Calculated properties

compound & case & method & remark & enthalpy at 298 K relative to the separated reactants [kJ/mol] \\
\hline
pre-reactive complex for the protonolysis reaction MoO2(OH)Cl + H2O → MoO2(OH)2 + HCl in the gas phase & spin multiplicity 1 & PBE0-D3(BJ)//ωB97X-D3(BJ) & not checked against measurements & -31.8 \\
the reactant complex of the gas-phase protolysis RuCl4 + HN(CH3)2 → Ru(N(CH3)2)Cl3 + HCl & singlet & PBE0-D3(BJ)//ωB97X-D3(BJ) & not checked against measurements; a ground state's spin is unsure; spin-contaminated & -124.4 \\
prereaction complex for gas-phase formation of IrH(CH3O)Cl(CO)2 from IrCl(CO)2 and CH3OH by oxidative addition (OA) & spin multiplicity 1 & ωB97M-V//ωB97X-D3(BJ) & not checked against measurements & -123.6 \\
the reactant complex of the gas-phase oxidative addition Co(CO)2(NO) + HBr → CoHBr(CO)2(NO) & singlet & ωB97M-V//ωB97X-D3(BJ) & not checked against measurements; spin-contaminated & -35.4 \\